Simulation summary

compound & symmetry & case & functional & result \\
\hline
cubic LiHfPdIn & No. 216 & temperature: 600, bands: hse06, carriers: holes, doping: 19 & perturbation theory (r2SCAN) & electronic permittivity, as AMSET was given it 19.4 \\
orthorhombic Cu$_{2}$Si$_{2}$As$_{3}$P & Pmn2$_{1}$ & - & r2SCAN meta-GGA & plasma frequency along a 4.10 eV; plasma frequency along b 2.88 eV; plasma frequency along c 2.80 eV \\
Sr8Be2GeSi5O16(BO3)4 & P2 & - & G₀W₀@r2SCAN (with r2SCAN's spin-orbit coupling added) & calculated least direct gap by G0W0 with spin-orbit coupling 7.64 eV; calculated excess of the least direct gap over the band gap by G0W0 with spin-orbit coupling 0.07 eV \\
cubic K$_{2}$TaSbO$_{6}$ & No. 225 & - & G₀W₀@r2SCAN & complexity factor of the electrons by G0W0 2.9; electron mass by G0W0, in the lightest direction 0.37 mₑ; electron mass by G0W0, in the heaviest direction 0.37 mₑ; assured complexity factor of the electrons by G0W0 2.9; assured density-of-states mass of the electrons by G0W0 0.77 mₑ \\
MoSeS & P-3m1 & - & r2SCAN+rVV10 & bulk modulus 54 GPa \\
trigonal Hf$_{3}$Mo$_{4}$S$_{14}$ & No. 149 & (11-24) facet & r2SCAN+rVV10 & surface energy 0.90 J/m² \\
orthorhombic SrPt$_{2}$As$_{2}$ & No. 60 & - & HSE06 hybrid DFT & energy of formation -0.91 eV per atom \\
hexagonal Ni$_{3}$Ga$_{2}$Ge & No. 191 & - & r2SCAN meta-GGA & volume 13.9 Å³ per atom \\
Ba2GeO4 & P21/c & temperature: 300 & HSE06 hybrid DFT & lattice thermal conductivity along c at 300 K by the Boltzmann equation in HSE06 0.85 W/(m K) \\
monoclinic ZrTeSe$_{2}$ & No. 14 & - & r2SCAN+rVV10 & volume 26.5 Å³ per atom \\
NaLiCa4Sb2O2 & P2/m & - & HSE06 hybrid DFT & least vertical distance from the electrons' band to the next, near its edge, in HSE06, up to 5 eV 0.38 eV; mean mass of the heavier carrier in HSE06 0.34 mₑ \\
rhombohedral WAsS & No. 166 & temperature: 300 & Boltzmann equation in r2SCAN+rVV10 & mean lattice thermal conductivity in r2SCAN with dispersion forces at 300 K 34.8 W/(m K); mean width of the phonons, as a share of their frequency, at 300 K by the Boltzmann equation in r2SCAN 0.25 %; share of the lattice thermal conductivity that is tunnelling between modes at 300 K by the Boltzmann equation in r2SCAN 0.10 % \\
half-Heusler TiNiSi & - & temperature: 300, bands: hse06, carriers: holes, doping: 19 & r2SCAN's bands fitted to HSE06's (with spin-orbit coupling) & band gap of the bands used, in HSE06 with spin-orbit coupling 1.03 eV \\
MoO(SO4) & P4/n & temperature: 300 & HSE06 hybrid DFT & lattice thermal conductivity along c at 300 K by the Boltzmann equation in HSE06 3.27 W/(m K) \\
tetragonal Zn$_{2}$BeSe$_{2}$Br$_{2}$ & No. 115 & - & HSE06 hybrid DFT & calculated band gap 3.56 eV \\
tetragonal W$_{3}$Ge$_{2}$ & No. 139 & - & GGA-PBEsol & bulk modulus 233 GPa \\
cubic ordered In$_{0.25}$Al$_{0.75}$Sb & No. 215 & (310) facet & r2SCAN+rVV10 & surface energy 0.80 J/m² \\
cubic Sc$_{8}$O$_{7}$N & No. 225 & - & r2SCAN meta-GGA & shear modulus 125 GPa; Young's modulus 309 GPa \\
Zn(OH)2·H2O & P1 & (011) surface & r2SCAN meta-GGA & surface energy 0.38 J/m² \\
CaRe4Si2 & Cmmm & - & Meep, on r2SCAN & contrast of the mask's dense lines 93.2 %; mask's difference in best focus between two pitches 7.6 nm \\
tetragonal La$_{3}$CuN$_{3}$ & No. 123 & - & linear response in r2SCAN & electron-phonon coupling λ 0.26 \\
Y2Bi3Te & P4/nmm & (001) surface, another cut & r2SCAN+rVV10 & work function 4.48 eV \\
Ga3Al & Cm & - & r2SCAN meta-GGA & root-mean-square Fermi velocity 10.66 10⁵ m/s; plasma frequency along a 2.13 eV; plasma frequency along b 6.45 eV; plasma frequency along c 3.91 eV \\
Ge1 S2 Zn1 & P3m1, #156 & - & r2SCAN meta-GGA & net moment 0.00 μB per atom \\